{"compound": "SrBi₂Nb₂O₉", "space_group": "No. 36", "method": "DFT (r2SCAN)", "electric field gradient (EFG) Vzz at strontium nuclei [×10²¹ V/m²]": -2.89, "strontium electric field gradient (EFG) asymmetry parameter": 0.09, "Sr quadrupolar coupling constant CQ (absolute value) [MHz]": 21.3, "highest nuclear quadrupole resonance frequency of strontium [MHz]": 3.55, "electric field gradient (EFG) Vzz at bismuth nuclei [×10²¹ V/m²]": -48.3, "bismuth electric field gradient (EFG) asymmetry parameter": 0.45}
{"compound": "Cs₂Mo₃O₁₀", "space_group": "No. 15", "method": "DFT (r2SCAN)", "electric field gradient (EFG) Vzz at cesium nuclei [×10²¹ V/m²]": 3.75, "cesium electric field gradient (EFG) asymmetry parameter": 0.98, "Cs quadrupolar coupling constant CQ (absolute value) [MHz]": 0.311, "highest nuclear quadrupole resonance frequency of cesium [MHz]": 0.060}
{"compound": "Sr₂Ni₂ZrS₅", "space_group": "No. 12", "method": "DFT (r2SCAN)", "electric field gradient (EFG) Vzz at strontium nuclei [×10²¹ V/m²]": 3.38, "strontium electric field gradient (EFG) asymmetry parameter": 0.44, "Sr quadrupolar coupling constant CQ (absolute value) [MHz]": 24.9, "highest nuclear quadrupole resonance frequency of strontium [MHz]": 4.09, "electric field gradient (EFG) Vzz at nickel nuclei [×10²¹ V/m²]": 8.28, "nickel electric field gradient (EFG) asymmetry parameter": 0.29}
{"compound": "Mg₃AgGa", "space_group": "No. 12", "method": "DFT (r2SCAN)", "electric field gradient (EFG) Vzz at silver nuclei [×10²¹ V/m²]": -1.71, "silver electric field gradient (EFG) asymmetry parameter": 0.09, "electric field gradient (EFG) Vzz at gallium nuclei [×10²¹ V/m²]": 2.62, "gallium electric field gradient (EFG) asymmetry parameter": 0.73, "Ga quadrupolar coupling constant CQ (absolute value) [MHz]": 10.8, "highest nuclear quadrupole resonance frequency of gallium [MHz]": 5.87}
{"compound": "Ca₂MnAs₂", "space_group": "No. 36", "method": "DFT (r2SCAN)", "electric field gradient (EFG) Vzz at manganese nuclei [×10²¹ V/m²]": 2.19, "manganese electric field gradient (EFG) asymmetry parameter": 0.97, "Mn quadrupolar coupling constant CQ (absolute value) [MHz]": 17.5, "highest nuclear quadrupole resonance frequency of manganese [MHz]": 4.64}
{"compound": "Tl2TeI2Cl4", "space_group": "I4/m", "method": "r2SCAN+rVV10", "electric field gradient (EFG) Vzz at thallium nuclei [×10²¹ V/m²]": 2.47, "thallium electric field gradient (EFG) asymmetry parameter": 0.00, "electric field gradient (EFG) Vzz at tellurium nuclei [×10²¹ V/m²]": -20.0, "tellurium electric field gradient (EFG) asymmetry parameter": 0.00, "electric field gradient (EFG) Vzz at iodine nuclei [×10²¹ V/m²]": 48.0, "iodine electric field gradient (EFG) asymmetry parameter": 0.00}
{"compound": "Cu₃O₂(PO₄)", "space_group": "No. 36", "method": "DFT (r2SCAN)", "electric field gradient (EFG) Vzz at phosphorus nuclei [×10²¹ V/m²]": -1.41, "phosphorus electric field gradient (EFG) asymmetry parameter": 0.33}
{"compound": "C₃₀H₂₂Cl₄CuN₈O₄", "space_group": "No. 2", "method": "r2SCAN+rVV10", "electric field gradient (EFG) Vzz at copper nuclei [×10²¹ V/m²]": -10.6, "copper electric field gradient (EFG) asymmetry parameter": 0.64, "Cu quadrupolar coupling constant CQ (absolute value) [MHz]": 56.5, "highest nuclear quadrupole resonance frequency of copper [MHz]": 30.1}
{"compound": "La2RhPt7P", "space_group": "Amm2", "method": "DFT (r2SCAN)", "electric field gradient (EFG) Vzz at lanthanum nuclei [×10²¹ V/m²]": 5.20, "lanthanum electric field gradient (EFG) asymmetry parameter": 0.33, "La quadrupolar coupling constant CQ (absolute value) [MHz]": 25.9, "highest nuclear quadrupole resonance frequency of lanthanum [MHz]": 5.49, "electric field gradient (EFG) Vzz at rhodium nuclei [×10²¹ V/m²]": -6.16, "rhodium electric field gradient (EFG) asymmetry parameter": 0.38}
{"compound": "Y₂H₂TeSe", "space_group": "No. 164", "method": "DFT (r2SCAN)", "electric field gradient (EFG) Vzz at tellurium nuclei [×10²¹ V/m²]": 12.8, "tellurium electric field gradient (EFG) asymmetry parameter": 0.00, "electric field gradient (EFG) Vzz at selenium nuclei [×10²¹ V/m²]": 4.53, "selenium electric field gradient (EFG) asymmetry parameter": 0.00}
{"compound": "BaFeN₂", "space_group": "No. 64", "method": "DFT (r2SCAN)", "electric field gradient (EFG) Vzz at barium nuclei [×10²¹ V/m²]": -13.7, "barium electric field gradient (EFG) asymmetry parameter": 0.90, "Ba quadrupolar coupling constant CQ (absolute value) [MHz]": 78.2, "highest nuclear quadrupole resonance frequency of barium [MHz]": 44.1, "electric field gradient (EFG) Vzz at iron nuclei [×10²¹ V/m²]": 3.10, "iron electric field gradient (EFG) asymmetry parameter": 0.53}
{"compound": "Cs₆TiS₄", "space_group": "No. 186", "method": "r2SCAN+rVV10", "electric field gradient (EFG) Vzz at titanium nuclei [×10²¹ V/m²]": -5.77, "titanium electric field gradient (EFG) asymmetry parameter": 0.12, "Ti quadrupolar coupling constant CQ (absolute value) [MHz]": 34.5, "highest nuclear quadrupole resonance frequency of titanium [MHz]": 7.38}
{"compound": "KTl₂Cu₂F₇", "space_group": "No. 139", "method": "r2SCAN+U", "electric field gradient (EFG) Vzz at copper nuclei [×10²¹ V/m²]": 29.0, "copper electric field gradient (EFG) asymmetry parameter": 0.00, "Cu quadrupolar coupling constant CQ (absolute value) [MHz]": 154, "highest nuclear quadrupole resonance frequency of copper [MHz]": 77.1}
{"compound": "ZrO(SeO4)", "space_group": "C2/c", "method": "DFT (r2SCAN)", "electric field gradient (EFG) Vzz at zirconium nuclei [×10²¹ V/m²]": -29.1, "zirconium electric field gradient (EFG) asymmetry parameter": 0.08, "Zr quadrupolar coupling constant CQ (absolute value) [MHz]": 124, "highest nuclear quadrupole resonance frequency of zirconium [MHz]": 37.1, "electric field gradient (EFG) Vzz at selenium nuclei [×10²¹ V/m²]": 2.21, "selenium electric field gradient (EFG) asymmetry parameter": 0.97}
{"compound": "NbCo4Al5", "space_group": "P4/mmm", "method": "DFT (r2SCAN)", "electric field gradient (EFG) Vzz at niobium nuclei [×10²¹ V/m²]": 5.63, "niobium electric field gradient (EFG) asymmetry parameter": 0.03, "Nb quadrupolar coupling constant CQ (absolute value) [MHz]": 43.6, "highest nuclear quadrupole resonance frequency of niobium [MHz]": 7.27}
{"compound": "Au₂CuGa", "space_group": "No. 123", "method": "DFT (r2SCAN)", "electric field gradient (EFG) Vzz at copper nuclei [×10²¹ V/m²]": -1.30, "copper electric field gradient (EFG) asymmetry parameter": 0.00, "Cu quadrupolar coupling constant CQ (absolute value) [MHz]": 6.89, "highest nuclear quadrupole resonance frequency of copper [MHz]": 3.45, "electric field gradient (EFG) Vzz at gallium nuclei [×10²¹ V/m²]": 1.60, "gallium electric field gradient (EFG) asymmetry parameter": 0.00}
{"compound": "NaAuTe2", "space_group": "P21/c", "method": "r2SCAN+rVV10", "electric field gradient (EFG) Vzz at sodium nuclei [×10²¹ V/m²]": 0.93, "sodium electric field gradient (EFG) asymmetry parameter": 0.55, "Na quadrupolar coupling constant CQ (absolute value) [MHz]": 2.34, "highest nuclear quadrupole resonance frequency of sodium [MHz]": 1.23}
{"compound": "Ti3TaC2As2", "space_group": "P3m1", "method": "DFT (r2SCAN)", "electric field gradient (EFG) Vzz at tantalum nuclei [×10²¹ V/m²]": -1.52, "tantalum electric field gradient (EFG) asymmetry parameter": 0.00, "Ta quadrupolar coupling constant CQ (absolute value) [MHz]": 116, "highest nuclear quadrupole resonance frequency of tantalum [MHz]": 25.0}
{"compound": "HfMoN2", "space_group": "Pnma", "method": "DFT (r2SCAN)", "electric field gradient (EFG) Vzz at hafnium nuclei [×10²¹ V/m²]": 11.5, "hafnium electric field gradient (EFG) asymmetry parameter": 0.30, "Hf quadrupolar coupling constant CQ (absolute value) [MHz]": 937, "highest nuclear quadrupole resonance frequency of hafnium [MHz]": 199, "electric field gradient (EFG) Vzz at molybdenum nuclei [×10²¹ V/m²]": -3.67, "molybdenum electric field gradient (EFG) asymmetry parameter": 0.86}
{"compound": "LaYTeS", "space_group": "No. 160", "method": "r2SCAN+rVV10", "electric field gradient (EFG) Vzz at tellurium nuclei [×10²¹ V/m²]": 3.59, "tellurium electric field gradient (EFG) asymmetry parameter": 0.00, "electric field gradient (EFG) Vzz at sulfur nuclei [×10²¹ V/m²]": -1.53, "sulfur electric field gradient (EFG) asymmetry parameter": 0.00, "S quadrupolar coupling constant CQ (absolute value) [MHz]": 2.57, "highest nuclear quadrupole resonance frequency of sulfur [MHz]": 1.29}
{"compound": "Ti₂PtCu", "space_group": "No. 139", "method": "DFT (r2SCAN)", "electric field gradient (EFG) Vzz at titanium nuclei [×10²¹ V/m²]": 0.70, "titanium electric field gradient (EFG) asymmetry parameter": 0.00, "Ti quadrupolar coupling constant CQ (absolute value) [MHz]": 4.21, "highest nuclear quadrupole resonance frequency of titanium [MHz]": 0.901, "electric field gradient (EFG) Vzz at copper nuclei [×10²¹ V/m²]": -1.09, "copper electric field gradient (EFG) asymmetry parameter": 0.00}
{"compound": "Ba₂SrPt₉", "space_group": "No. 166", "method": "DFT (r2SCAN)", "electric field gradient (EFG) Vzz at barium nuclei [×10²¹ V/m²]": -1.01, "barium electric field gradient (EFG) asymmetry parameter": 0.00, "Ba quadrupolar coupling constant CQ (absolute value) [MHz]": 5.75, "highest nuclear quadrupole resonance frequency of barium [MHz]": 2.87, "electric field gradient (EFG) Vzz at strontium nuclei [×10²¹ V/m²]": 8.65, "strontium electric field gradient (EFG) asymmetry parameter": 0.00}
{"compound": "Y₄CuGe₈", "space_group": "No. 25", "method": "DFT (r2SCAN)", "electric field gradient (EFG) Vzz at copper nuclei [×10²¹ V/m²]": 0.78, "copper electric field gradient (EFG) asymmetry parameter": 0.14, "Cu quadrupolar coupling constant CQ (absolute value) [MHz]": 4.15, "highest nuclear quadrupole resonance frequency of copper [MHz]": 2.08}
{"compound": "KPbAs", "space_group": "P63mc", "method": "r2SCAN+rVV10", "electric field gradient (EFG) Vzz at arsenic nuclei [×10²¹ V/m²]": -7.60, "arsenic electric field gradient (EFG) asymmetry parameter": 0.00, "As quadrupolar coupling constant CQ (absolute value) [MHz]": 57.1, "highest nuclear quadrupole resonance frequency of arsenic [MHz]": 28.6}